Calculated properties

Formula  Symmetry  Case  Theory  m_e* [mₑ]
InGa2Al3N6  P3m1  -3% uniaxial strain along [0001], other dimensions held  GGA-PBEsol  0.27